First-principles data

## FrRbK$_{2}$Br$_{3}$Cl (Pm)
LAK results
remark: doubtful: it includes the strain energy of another functional's geometry
formation energy: -2.13 eV per atom

## Ba$_{2}$HgAsSb (P2$_{1}$/m)
DFT (r2SCAN) results
formation energy: -1.04 eV per atom

## Sr$_{4}$Ca$_{4}$Si$_{3}$Ge (I4mm)
SevenNet-l3i5 (machine-learned potential) results
formation energy: -0.46 eV per atom

## SnGe$_{2}$SeTe$_{2}$ (Cm)
DFT (r2SCAN) results
remark: doubtful: it includes the strain energy of another functional's geometry
formation energy: -0.13 eV per atom

## CsZnInCl$_{6}$ (P312)
hybrid DFT (HSE06) results
formation energy: -1.48 eV per atom

## LaZnAs2 (P4/nmm)
SevenNet-l3i5 (machine-learned potential) results
formation energy: -0.83 eV per atom

## Na$_{2}$CdSiS$_{4}$ (I$\bar{4}$2m)
DFT (PBEsol) results
formation energy: -0.92 eV per atom

## V$_{7}$Ru (I4/mmm)
r²SCAN+SOC results
remark: doubtful: it includes the strain energy of another functional's geometry
formation energy: -0.20 eV per atom

## Nb$_{2}$W$_{4}$Mo$_{3}$ (P$\bar{3}$m1)
hybrid DFT (HSE06) results
remark: doubtful: it includes the strain energy of another functional's geometry
formation energy: -0.05 eV per atom

## NiAgCu$_{2}$Al$_{6}$ (P3m1)
PET-OMat-S (machine-learned potential) results
formation energy: -0.25 eV per atom

## KNaTc$_{2}$Cl$_{12}$ (R$\bar{3}$m)
PET-MAD-S 1.6 (machine-learned potential) results
formation energy: -1.08 eV per atom

## PdZrMoSe$_{6}$ (Cm)
HSE06+D3(BJ) results
remark: doubtful: it includes the strain energy of another functional's geometry
formation energy: -0.74 eV per atom